Calculated properties

compound	case	method	remark	mean tilt of the tails from the surface normal [degrees]
bare tetragonal SrTiO3(001), TiO2-ended	ordered monolayer of the phosphonic acid C6H7O3P (R-PO(OH)2 → RPO3H* + H*, R = phenyl, H* on a surface anion), 2.2 × 10¹⁴ molecules/cm², 2 per cell	rev-vdW-DF2	this kind of calculation missed its lab check; such tilts were far too large	18.5